Relaxed structures from a DFT study of an adlayer of atomic Al on Al-terminated NiAl(100)

They can include metastable forms and reference structures, such as a clean host or a free molecule. Learned potentials proposed many of the starting structures, and made any amorphous part.

A slab (Al49Ni36), relaxed in rev-vdW-DF2 with the first 48 atoms held:
85
Lattice="10.3862 0 0 -3.9947 9.5872 0 0 0 25" pbc="T T F"
Al 1.997 0.4 6
Al 5.992 1.198 6
Al -0.399 1.997 6
Al 3.595 2.796 6
Al 7.59 3.595 6
Al 1.198 4.394 6
Al 5.193 5.193 6
Al -1.198 5.992 6
Al 2.796 6.791 6
Al 6.791 7.59 6
Al 0.399 8.389 6
Al 4.394 9.188 6
Ni 0 0 7.44
Ni 3.995 0.799 7.44
Ni 7.989 1.598 7.44
Ni 1.598 2.397 7.44
Ni 5.593 3.196 7.44
Ni -0.799 3.995 7.44
Ni 3.196 4.794 7.44
Ni 7.19 5.593 7.44
Ni 0.799 6.392 7.44
Ni 4.794 7.19 7.44
Ni -1.598 7.989 7.44
Ni 2.397 8.788 7.44
Al 1.997 0.4 8.881
Al 5.992 1.198 8.881
Al -0.399 1.997 8.881
Al 3.595 2.796 8.881
Al 7.59 3.595 8.881
Al 1.198 4.394 8.881
Al 5.193 5.193 8.881
Al -1.198 5.992 8.881
Al 2.796 6.791 8.881
Al 6.791 7.59 8.881
Al 0.399 8.389 8.881
Al 4.394 9.188 8.881
Ni 0 0 10.321
Ni 3.995 0.799 10.321
Ni 7.989 1.598 10.321
Ni 1.598 2.397 10.321
Ni 5.593 3.196 10.321
Ni -0.799 3.995 10.321
Ni 3.196 4.794 10.321
Ni 7.19 5.593 10.321
Ni 0.799 6.392 10.321
Ni 4.794 7.19 10.321
Ni -1.598 7.989 10.321
Ni 2.397 8.788 10.321
Al 2.003 0.381 11.785
Al 5.994 1.215 11.758
Al -0.388 1.98 11.771
Al 3.615 2.798 11.785
Al 7.57 3.599 11.771
Al 1.218 4.39 11.771
Al 5.174 5.191 11.785
Al -1.21 6.008 11.771
Al 2.795 6.775 11.757
Al 6.785 7.609 11.785
Al 0.385 8.382 11.757
Al 4.408 9.195 11.758
Ni -0.799 3.995 13.137
Ni 4.049 0.764 13.219
Ni 7.997 1.609 13.189
Ni 1.607 2.392 13.207
Ni 7.182 5.599 13.206
Ni 0.792 6.381 13.189
Ni 4.741 7.226 13.218
Ni 2.396 8.787 13.168
Ni 0.011 0.027 13.326
Ni 5.613 3.216 13.326
Ni 3.175 4.774 13.326
Ni -1.608 7.963 13.326
Al 2.045 0.42 14.622
Al 6.031 1.176 14.605
Al 3.594 2.746 14.623
Al 5.193 5.245 14.622
Al 2.759 6.814 14.605
Al 6.744 7.57 14.623
Al 0.435 8.363 14.605
Al 4.358 9.214 14.605
Al -0.401 2.017 14.677
Al 7.607 3.601 14.677
Al 1.18 4.39 14.677
Al -1.196 5.974 14.676
Al -0.799 3.996 16.349

A slab (Al52Ni36), relaxed in rev-vdW-DF2 with the first 48 atoms held:
88
Lattice="10.3862 0 0 -3.9947 9.5872 0 0 0 25" pbc="T T F"
Al 1.997 0.4 6
Al 5.992 1.198 6
Al -0.399 1.997 6
Al 3.595 2.796 6
Al 7.59 3.595 6
Al 1.198 4.394 6
Al 5.193 5.193 6
Al -1.198 5.992 6
Al 2.796 6.791 6
Al 6.791 7.59 6
Al 0.399 8.389 6
Al 4.394 9.188 6
Ni 0 0 7.44
Ni 3.995 0.799 7.44
Ni 7.989 1.598 7.44
Ni 1.598 2.397 7.44
Ni 5.593 3.196 7.44
Ni -0.799 3.995 7.44
Ni 3.196 4.794 7.44
Ni 7.19 5.593 7.44
Ni 0.799 6.392 7.44
Ni 4.794 7.19 7.44
Ni -1.598 7.989 7.44
Ni 2.397 8.788 7.44
Al 1.997 0.4 8.881
Al 5.992 1.198 8.881
Al -0.399 1.997 8.881
Al 3.595 2.796 8.881
Al 7.59 3.595 8.881
Al 1.198 4.394 8.881
Al 5.193 5.193 8.881
Al -1.198 5.992 8.881
Al 2.796 6.791 8.881
Al 6.791 7.59 8.881
Al 0.399 8.389 8.881
Al 4.394 9.188 8.881
Ni 0 0 10.321
Ni 3.995 0.799 10.321
Ni 7.989 1.598 10.321
Ni 1.598 2.397 10.321
Ni 5.593 3.196 10.321
Ni -0.799 3.995 10.321
Ni 3.196 4.794 10.321
Ni 7.19 5.593 10.321
Ni 0.799 6.392 10.321
Ni 4.794 7.19 10.321
Ni -1.598 7.989 10.321
Ni 2.397 8.788 10.321
Al -0.4 1.996 11.735
Al 1.199 4.395 11.735
Al 2.795 6.79 11.735
Al 4.395 9.189 11.735
Al 2.024 0.392 11.774
Al 5.966 1.206 11.775
Al 3.612 2.775 11.774
Al 7.573 3.617 11.774
Al 5.22 5.186 11.774
Al -1.225 5.999 11.775
Al 6.808 7.568 11.775
Al 0.383 8.411 11.774
Ni 7.973 1.609 13.131
Ni 3.212 4.783 13.13
Ni 0.783 6.402 13.13
Ni -3.978 9.576 13.132
Ni 1.61 2.389 13.168
Ni -0.811 4.003 13.168
Ni 4.806 7.182 13.168
Ni 2.385 8.797 13.168
Ni 5.593 3.196 13.258
Ni -1.597 7.99 13.259
Ni 3.995 0.799 13.41
Ni 7.191 5.593 13.41
Al -0.383 2.022 14.548
Al 1.182 4.369 14.547
Al 2.813 6.816 14.547
Al 4.378 9.163 14.548
Al 1.955 0.413 14.673
Al 6.035 1.185 14.673
Al 3.567 2.831 14.672
Al 7.619 3.562 14.673
Al 5.151 5.207 14.672
Al -1.155 5.979 14.672
Al 6.763 7.624 14.673
Al 0.429 8.355 14.672
Al 10.325 0.04 16.383
Al 8.05 1.557 16.383
Al 3.133 4.835 16.383
Al 0.861 6.35 16.383

A slab (Al52Ni36), relaxed in rev-vdW-DF2 with the first 48 atoms held:
88
Lattice="10.3862 0 0 -3.9947 9.5872 0 0 0 25" pbc="T T F"
Al 1.997 0.4 6
Al 5.992 1.198 6
Al -0.399 1.997 6
Al 3.595 2.796 6
Al 7.59 3.595 6
Al 1.198 4.394 6
Al 5.193 5.193 6
Al -1.198 5.992 6
Al 2.796 6.791 6
Al 6.791 7.59 6
Al 0.399 8.389 6
Al 4.394 9.188 6
Ni 0 0 7.44
Ni 3.995 0.799 7.44
Ni 7.989 1.598 7.44
Ni 1.598 2.397 7.44
Ni 5.593 3.196 7.44
Ni -0.799 3.995 7.44
Ni 3.196 4.794 7.44
Ni 7.19 5.593 7.44
Ni 0.799 6.392 7.44
Ni 4.794 7.19 7.44
Ni -1.598 7.989 7.44
Ni 2.397 8.788 7.44
Al 1.997 0.4 8.881
Al 5.992 1.198 8.881
Al -0.399 1.997 8.881
Al 3.595 2.796 8.881
Al 7.59 3.595 8.881
Al 1.198 4.394 8.881
Al 5.193 5.193 8.881
Al -1.198 5.992 8.881
Al 2.796 6.791 8.881
Al 6.791 7.59 8.881
Al 0.399 8.389 8.881
Al 4.394 9.188 8.881
Ni 0 0 10.321
Ni 3.995 0.799 10.321
Ni 7.989 1.598 10.321
Ni 1.598 2.397 10.321
Ni 5.593 3.196 10.321
Ni -0.799 3.995 10.321
Ni 3.196 4.794 10.321
Ni 7.19 5.593 10.321
Ni 0.799 6.392 10.321
Ni 4.794 7.19 10.321
Ni -1.598 7.989 10.321
Ni 2.397 8.788 10.321
Al 3.6 2.797 11.742
Al 5.189 5.192 11.742
Al 1.978 0.399 11.763
Al 5.999 1.202 11.75
Al -0.412 2 11.78
Al 7.628 3.578 11.776
Al 1.16 4.411 11.776
Al -1.186 5.989 11.78
Al 2.789 6.787 11.75
Al 6.81 7.59 11.763
Al 0.383 8.368 11.767
Al 4.41 9.209 11.767
Ni 3.966 0.778 13.136
Ni 5.638 3.203 13.145
Ni 3.151 4.787 13.145
Ni 4.822 7.212 13.136
Ni 2.397 8.788 13.147
Ni 1.586 2.434 13.178
Ni 7.202 5.556 13.178
Ni 7.989 1.587 13.302
Ni 0.799 6.402 13.302
Ni -1.618 8.014 13.277
Ni -3.974 9.563 13.277
Ni -0.799 3.995 13.393
Al 3.588 2.799 14.543
Al 5.2 5.191 14.544
Al 5.973 1.164 14.585
Al -0.372 1.964 14.614
Al -1.225 6.025 14.614
Al 2.815 6.826 14.585
Al 1.999 0.458 14.688
Al 7.537 3.595 14.738
Al 1.251 4.395 14.738
Al 6.789 7.532 14.688
Al 0.423 8.412 14.668
Al 4.37 9.165 14.668
Al 4.024 0.809 16.404
Al 4.764 7.181 16.404
Al 5.504 3.147 16.517
Al 3.284 4.842 16.517

A slab (Al52Ni36), relaxed in rev-vdW-DF2 with the first 48 atoms held:
88
Lattice="10.3862 0 0 -3.9947 9.5872 0 0 0 25" pbc="T T F"
Al 1.997 0.4 6
Al 5.992 1.198 6
Al -0.399 1.997 6
Al 3.595 2.796 6
Al 7.59 3.595 6
Al 1.198 4.394 6
Al 5.193 5.193 6
Al -1.198 5.992 6
Al 2.796 6.791 6
Al 6.791 7.59 6
Al 0.399 8.389 6
Al 4.394 9.188 6
Ni 0 0 7.44
Ni 3.995 0.799 7.44
Ni 7.989 1.598 7.44
Ni 1.598 2.397 7.44
Ni 5.593 3.196 7.44
Ni -0.799 3.995 7.44
Ni 3.196 4.794 7.44
Ni 7.19 5.593 7.44
Ni 0.799 6.392 7.44
Ni 4.794 7.19 7.44
Ni -1.598 7.989 7.44
Ni 2.397 8.788 7.44
Al 1.997 0.4 8.881
Al 5.992 1.198 8.881
Al -0.399 1.997 8.881
Al 3.595 2.796 8.881
Al 7.59 3.595 8.881
Al 1.198 4.394 8.881
Al 5.193 5.193 8.881
Al -1.198 5.992 8.881
Al 2.796 6.791 8.881
Al 6.791 7.59 8.881
Al 0.399 8.389 8.881
Al 4.394 9.188 8.881
Ni 0 0 10.321
Ni 3.995 0.799 10.321
Ni 7.989 1.598 10.321
Ni 1.598 2.397 10.321
Ni 5.593 3.196 10.321
Ni -0.799 3.995 10.321
Ni 3.196 4.794 10.321
Ni 7.19 5.593 10.321
Ni 0.799 6.392 10.321
Ni 4.794 7.19 10.321
Ni -1.598 7.989 10.321
Ni 2.397 8.788 10.321
Al 5.22 5.189 11.747
Al 2.782 6.814 11.747
Al 6.805 7.567 11.747
Al 4.367 9.192 11.747
Al 1.991 0.389 11.755
Al 5.971 1.221 11.763
Al -0.406 1.988 11.755
Al 3.602 2.806 11.755
Al 7.611 3.572 11.763
Al 1.205 4.404 11.755
Al -1.169 5.981 11.763
Al 0.37 8.4 11.763
Ni 4.794 7.191 13.1
Ni 3.956 0.825 13.187
Ni 1.598 2.397 13.185
Ni -0.761 3.969 13.187
Ni 3.226 4.839 13.158
Ni 7.264 5.544 13.195
Ni 2.323 8.837 13.197
Ni 6.361 9.542 13.158
Ni 7.927 1.542 13.262
Ni 5.655 3.252 13.261
Ni 0.827 6.471 13.261
Ni -1.625 7.91 13.261
Al 1.931 0.337 14.576
Al -0.432 1.912 14.577
Al 3.627 2.882 14.576
Al 1.265 4.457 14.576
Al 5.224 5.23 14.629
Al 2.819 6.833 14.629
Al 6.769 7.547 14.629
Al 4.364 9.151 14.629
Al 5.946 1.221 14.673
Al 7.636 3.574 14.672
Al -1.161 5.958 14.672
Al 0.361 8.423 14.672
Al 1.598 2.397 16.307
Al 4.794 7.19 16.32
Al 3.9 0.862 16.375
Al -0.705 3.932 16.375

A slab (Al52Ni36), relaxed in rev-vdW-DF2 with the first 48 atoms held:
88
Lattice="10.3862 0 0 -3.9947 9.5872 0 0 0 25" pbc="T T F"
Al 1.997 0.4 6
Al 5.992 1.198 6
Al -0.399 1.997 6
Al 3.595 2.796 6
Al 7.59 3.595 6
Al 1.198 4.394 6
Al 5.193 5.193 6
Al -1.198 5.992 6
Al 2.796 6.791 6
Al 6.791 7.59 6
Al 0.399 8.389 6
Al 4.394 9.188 6
Ni 0 0 7.44
Ni 3.995 0.799 7.44
Ni 7.989 1.598 7.44
Ni 1.598 2.397 7.44
Ni 5.593 3.196 7.44
Ni -0.799 3.995 7.44
Ni 3.196 4.794 7.44
Ni 7.19 5.593 7.44
Ni 0.799 6.392 7.44
Ni 4.794 7.19 7.44
Ni -1.598 7.989 7.44
Ni 2.397 8.788 7.44
Al 1.997 0.4 8.881
Al 5.992 1.198 8.881
Al -0.399 1.997 8.881
Al 3.595 2.796 8.881
Al 7.59 3.595 8.881
Al 1.198 4.394 8.881
Al 5.193 5.193 8.881
Al -1.198 5.992 8.881
Al 2.796 6.791 8.881
Al 6.791 7.59 8.881
Al 0.399 8.389 8.881
Al 4.394 9.188 8.881
Ni 0 0 10.321
Ni 3.995 0.799 10.321
Ni 7.989 1.598 10.321
Ni 1.598 2.397 10.321
Ni 5.593 3.196 10.321
Ni -0.799 3.995 10.321
Ni 3.196 4.794 10.321
Ni 7.19 5.593 10.321
Ni 0.799 6.392 10.321
Ni 4.794 7.19 10.321
Ni -1.598 7.989 10.321
Ni 2.397 8.788 10.321
Al 2.002 0.407 11.74
Al 5.188 5.185 11.74
Al 6.791 7.59 11.739
Al 5.995 1.197 11.786
Al -0.414 2.018 11.776
Al 3.595 2.796 11.774
Al 7.604 3.575 11.776
Al 1.195 4.396 11.786
Al -1.157 5.964 11.765
Al 2.772 6.796 11.776
Al 0.424 8.383 11.776
Al 4.352 9.216 11.765
Ni 10.354 0.04 13.12
Ni 7.223 5.553 13.119
Ni 4.745 7.205 13.119
Ni -1.549 7.975 13.12
Ni 3.983 0.773 13.235
Ni 1.578 2.376 13.235
Ni 5.612 3.217 13.235
Ni 3.208 4.819 13.235
Ni 7.98 1.637 13.335
Ni -0.789 3.955 13.335
Ni 0.839 6.398 13.335
Ni 2.357 8.781 13.334
Al 6.791 7.589 14.467
Al 1.972 0.362 14.572
Al 5.951 1.226 14.629
Al 3.595 2.797 14.601
Al 1.24 4.367 14.63
Al 5.218 5.231 14.572
Al -1.216 6.004 14.606
Al 4.412 9.176 14.605
Al -0.378 1.956 14.756
Al 7.568 3.637 14.756
Al 2.844 6.787 14.757
Al 0.352 8.393 14.757
Al 7.17 5.657 16.513
Al 4.864 7.196 16.514
Al -1.668 7.984 16.514
Al 6.413 9.522 16.512

A slab (Al54Ni36), relaxed in rev-vdW-DF2 with the first 48 atoms held:
90
Lattice="10.3862 0 0 -3.9947 9.5872 0 0 0 25" pbc="T T F"
Al 1.997 0.4 6
Al 5.992 1.198 6
Al -0.399 1.997 6
Al 3.595 2.796 6
Al 7.59 3.595 6
Al 1.198 4.394 6
Al 5.193 5.193 6
Al -1.198 5.992 6
Al 2.796 6.791 6
Al 6.791 7.59 6
Al 0.399 8.389 6
Al 4.394 9.188 6
Ni 0 0 7.44
Ni 3.995 0.799 7.44
Ni 7.989 1.598 7.44
Ni 1.598 2.397 7.44
Ni 5.593 3.196 7.44
Ni -0.799 3.995 7.44
Ni 3.196 4.794 7.44
Ni 7.19 5.593 7.44
Ni 0.799 6.392 7.44
Ni 4.794 7.19 7.44
Ni -1.598 7.989 7.44
Ni 2.397 8.788 7.44
Al 1.997 0.4 8.881
Al 5.992 1.198 8.881
Al -0.399 1.997 8.881
Al 3.595 2.796 8.881
Al 7.59 3.595 8.881
Al 1.198 4.394 8.881
Al 5.193 5.193 8.881
Al -1.198 5.992 8.881
Al 2.796 6.791 8.881
Al 6.791 7.59 8.881
Al 0.399 8.389 8.881
Al 4.394 9.188 8.881
Ni 0 0 10.321
Ni 3.995 0.799 10.321
Ni 7.989 1.598 10.321
Ni 1.598 2.397 10.321
Ni 5.593 3.196 10.321
Ni -0.799 3.995 10.321
Ni 3.196 4.794 10.321
Ni 7.19 5.593 10.321
Ni 0.799 6.392 10.321
Ni 4.794 7.19 10.321
Ni -1.598 7.989 10.321
Ni 2.397 8.788 10.321
Al 5.987 1.212 11.745
Al 3.6 2.783 11.745
Al 2.796 6.791 11.738
Al 1.984 0.38 11.78
Al -0.399 1.997 11.788
Al 7.604 3.614 11.78
Al 1.17 4.368 11.762
Al 5.214 5.207 11.751
Al -1.21 5.986 11.783
Al 6.803 7.596 11.783
Al 0.378 8.374 11.751
Al 4.423 9.214 11.762
Ni 3.188 4.769 13.103
Ni 2.404 8.813 13.103
Ni 3.971 0.778 13.165
Ni 7.96 1.635 13.249
Ni 1.627 2.36 13.249
Ni 5.617 3.217 13.164
Ni 0.77 6.353 13.172
Ni 4.823 7.229 13.172
Ni -0.835 4.005 13.332
Ni 7.215 5.621 13.294
Ni -1.622 7.961 13.294
Ni -3.959 9.577 13.332
Al 2.796 6.791 14.518
Al 5.982 1.181 14.604
Al -0.399 1.997 14.605
Al 3.605 2.813 14.604
Al 1.248 4.375 14.635
Al 5.172 5.207 14.575
Al 0.421 8.375 14.576
Al 4.344 9.207 14.635
Al 2.053 0.393 14.748
Al 7.535 3.602 14.748
Al -1.173 6 14.774
Al 6.766 7.582 14.774
Al 4.092 0.801 16.578
Al 5.496 3.193 16.578
Al 3.27 4.917 16.615
Al 0.836 6.356 16.553
Al 4.756 7.226 16.553
Al 2.323 8.664 16.615

A slab (Al54Ni36), relaxed in rev-vdW-DF2 with the first 48 atoms held:
90
Lattice="10.3862 0 0 -3.9947 9.5872 0 0 0 25" pbc="T T F"
Al 1.997 0.4 6
Al 5.992 1.198 6
Al -0.399 1.997 6
Al 3.595 2.796 6
Al 7.59 3.595 6
Al 1.198 4.394 6
Al 5.193 5.193 6
Al -1.198 5.992 6
Al 2.796 6.791 6
Al 6.791 7.59 6
Al 0.399 8.389 6
Al 4.394 9.188 6
Ni 0 0 7.44
Ni 3.995 0.799 7.44
Ni 7.989 1.598 7.44
Ni 1.598 2.397 7.44
Ni 5.593 3.196 7.44
Ni -0.799 3.995 7.44
Ni 3.196 4.794 7.44
Ni 7.19 5.593 7.44
Ni 0.799 6.392 7.44
Ni 4.794 7.19 7.44
Ni -1.598 7.989 7.44
Ni 2.397 8.788 7.44
Al 1.997 0.4 8.881
Al 5.992 1.198 8.881
Al -0.399 1.997 8.881
Al 3.595 2.796 8.881
Al 7.59 3.595 8.881
Al 1.198 4.394 8.881
Al 5.193 5.193 8.881
Al -1.198 5.992 8.881
Al 2.796 6.791 8.881
Al 6.791 7.59 8.881
Al 0.399 8.389 8.881
Al 4.394 9.188 8.881
Ni 0 0 10.321
Ni 3.995 0.799 10.321
Ni 7.989 1.598 10.321
Ni 1.598 2.397 10.321
Ni 5.593 3.196 10.321
Ni -0.799 3.995 10.321
Ni 3.196 4.794 10.321
Ni 7.19 5.593 10.321
Ni 0.799 6.392 10.321
Ni 4.794 7.19 10.321
Ni -1.598 7.989 10.321
Ni 2.397 8.788 10.321
Al -0.404 1.99 11.729
Al 1.203 4.402 11.73
Al 2.039 0.376 11.761
Al 5.976 1.204 11.785
Al 3.633 2.766 11.762
Al 7.552 3.625 11.762
Al 5.21 5.187 11.784
Al -1.241 6.015 11.762
Al 2.799 6.795 11.76
Al 6.803 7.577 11.784
Al 0.388 8.402 11.784
Al 4.392 9.184 11.76
Ni 7.962 1.648 13.146
Ni 1.64 2.369 13.101
Ni -0.841 4.022 13.101
Ni 3.224 4.743 13.146
Ni 0.741 6.398 13.146
Ni -3.937 9.582 13.145
Ni 4.819 7.173 13.226
Ni 2.371 8.805 13.227
Ni 5.592 3.196 13.306
Ni -1.597 7.99 13.305
Ni 4.05 0.762 13.398
Ni 7.135 5.628 13.398
Al -0.383 2.022 14.499
Al 1.181 4.369 14.498
Al 2.791 6.783 14.56
Al 4.399 9.195 14.56
Al 1.986 0.431 14.664
Al 6.063 1.193 14.749
Al 3.561 2.795 14.664
Al 7.624 3.596 14.664
Al -1.187 5.961 14.664
Al 6.76 7.653 14.748
Al 0.431 8.326 14.75
Al 5.122 5.199 14.75
Al 10.342 0.058 16.517
Al 8.066 1.578 16.519
Al 3.121 4.811 16.518
Al 0.846 6.33 16.517
Al 1.512 2.452 16.604
Al -0.717 3.941 16.604

A slab (Al54Ni36), relaxed in rev-vdW-DF2 with the first 48 atoms held:
90
Lattice="10.3862 0 0 -3.9947 9.5872 0 0 0 25" pbc="T T F"
Al 1.997 0.4 6
Al 5.992 1.198 6
Al -0.399 1.997 6
Al 3.595 2.796 6
Al 7.59 3.595 6
Al 1.198 4.394 6
Al 5.193 5.193 6
Al -1.198 5.992 6
Al 2.796 6.791 6
Al 6.791 7.59 6
Al 0.399 8.389 6
Al 4.394 9.188 6
Ni 0 0 7.44
Ni 3.995 0.799 7.44
Ni 7.989 1.598 7.44
Ni 1.598 2.397 7.44
Ni 5.593 3.196 7.44
Ni -0.799 3.995 7.44
Ni 3.196 4.794 7.44
Ni 7.19 5.593 7.44
Ni 0.799 6.392 7.44
Ni 4.794 7.19 7.44
Ni -1.598 7.989 7.44
Ni 2.397 8.788 7.44
Al 1.997 0.4 8.881
Al 5.992 1.198 8.881
Al -0.399 1.997 8.881
Al 3.595 2.796 8.881
Al 7.59 3.595 8.881
Al 1.198 4.394 8.881
Al 5.193 5.193 8.881
Al -1.198 5.992 8.881
Al 2.796 6.791 8.881
Al 6.791 7.59 8.881
Al 0.399 8.389 8.881
Al 4.394 9.188 8.881
Ni 0 0 10.321
Ni 3.995 0.799 10.321
Ni 7.989 1.598 10.321
Ni 1.598 2.397 10.321
Ni 5.593 3.196 10.321
Ni -0.799 3.995 10.321
Ni 3.196 4.794 10.321
Ni 7.19 5.593 10.321
Ni 0.799 6.392 10.321
Ni 4.794 7.19 10.321
Ni -1.598 7.989 10.321
Ni 2.397 8.788 10.321
Al 7.577 3.582 11.742
Al 5.186 5.175 11.741
Al -1.191 6.01 11.742
Al 6.805 7.603 11.741
Al 2.032 0.392 11.791
Al 5.957 1.206 11.791
Al -0.391 1.985 11.758
Al 3.616 2.767 11.791
Al 1.213 4.392 11.758
Al 2.781 6.793 11.757
Al 0.379 8.418 11.791
Al 4.386 9.2 11.757
Ni -0.808 4.002 13.121
Ni 7.19 5.593 13.127
Ni 4.803 7.184 13.118
Ni 7.956 1.614 13.19
Ni 1.661 2.355 13.231
Ni 3.225 4.769 13.188
Ni 0.77 6.417 13.189
Ni 2.334 8.83 13.231
Ni -3.961 9.57 13.188
Ni 5.59 3.192 13.277
Ni -1.596 7.994 13.277
Ni 3.994 0.799 13.51
Al -0.369 2.007 14.571
Al 7.593 3.644 14.601
Al 1.202 4.363 14.572
Al 5.236 5.216 14.601
Al -1.242 5.971 14.602
Al 2.795 6.822 14.571
Al 6.786 7.542 14.601
Al 4.364 9.177 14.571
Al 1.937 0.374 14.775
Al 6.051 1.223 14.775
Al 3.596 2.861 14.774
Al 0.399 8.325 14.775
Al -0.844 4.025 16.427
Al 4.84 7.16 16.429
Al 8.085 1.648 16.561
Al 3.207 4.901 16.563
Al 0.79 6.285 16.561
Al 6.296 9.535 16.562

A slab (Al56Ni36), relaxed in rev-vdW-DF2 with the first 48 atoms held:
92
Lattice="10.3862 0 0 -3.9947 9.5872 0 0 0 25" pbc="T T F"
Al 1.997 0.4 6
Al 5.992 1.198 6
Al -0.399 1.997 6
Al 3.595 2.796 6
Al 7.59 3.595 6
Al 1.198 4.394 6
Al 5.193 5.193 6
Al -1.198 5.992 6
Al 2.796 6.791 6
Al 6.791 7.59 6
Al 0.399 8.389 6
Al 4.394 9.188 6
Ni 0 0 7.44
Ni 3.995 0.799 7.44
Ni 7.989 1.598 7.44
Ni 1.598 2.397 7.44
Ni 5.593 3.196 7.44
Ni -0.799 3.995 7.44
Ni 3.196 4.794 7.44
Ni 7.19 5.593 7.44
Ni 0.799 6.392 7.44
Ni 4.794 7.19 7.44
Ni -1.598 7.989 7.44
Ni 2.397 8.788 7.44
Al 1.997 0.4 8.881
Al 5.992 1.198 8.881
Al -0.399 1.997 8.881
Al 3.595 2.796 8.881
Al 7.59 3.595 8.881
Al 1.198 4.394 8.881
Al 5.193 5.193 8.881
Al -1.198 5.992 8.881
Al 2.796 6.791 8.881
Al 6.791 7.59 8.881
Al 0.399 8.389 8.881
Al 4.394 9.188 8.881
Ni 0 0 10.321
Ni 3.995 0.799 10.321
Ni 7.989 1.598 10.321
Ni 1.598 2.397 10.321
Ni 5.593 3.196 10.321
Ni -0.799 3.995 10.321
Ni 3.196 4.794 10.321
Ni 7.19 5.593 10.321
Ni 0.799 6.392 10.321
Ni 4.794 7.19 10.321
Ni -1.598 7.989 10.321
Ni 2.397 8.788 10.321
Al 2.026 0.38 11.767
Al 5.964 1.217 11.767
Al -0.4 1.997 11.75
Al 3.624 2.777 11.767
Al 7.562 3.614 11.768
Al 1.198 4.394 11.751
Al 5.222 5.174 11.766
Al -1.227 6.011 11.768
Al 2.796 6.791 11.751
Al 6.82 7.571 11.767
Al 0.371 8.408 11.768
Al 4.394 9.188 11.751
Ni 7.935 1.634 13.17
Ni 1.653 2.361 13.167
Ni -0.852 4.031 13.169
Ni 3.249 4.758 13.165
Ni 0.745 6.428 13.168
Ni 4.847 7.155 13.164
Ni 2.342 8.824 13.169
Ni -3.941 9.551 13.166
Ni 3.994 0.799 13.337
Ni 5.593 3.197 13.338
Ni 7.191 5.592 13.339
Ni -1.599 7.989 13.339
Al -0.398 1.997 14.516
Al 1.2 4.394 14.517
Al 2.798 6.791 14.517
Al 4.395 9.187 14.517
Al 1.971 0.416 14.719
Al 6.016 1.182 14.719
Al 3.57 2.814 14.718
Al 7.616 3.579 14.719
Al 5.165 5.212 14.719
Al -1.173 5.975 14.719
Al 6.764 7.607 14.719
Al 0.424 8.372 14.719
Al 10.322 0.042 16.64
Al 8.053 1.554 16.635
Al 1.535 2.44 16.639
Al -0.734 3.952 16.636
Al 3.132 4.838 16.641
Al 0.864 6.349 16.637
Al 4.729 7.233 16.643
Al 2.461 8.744 16.636
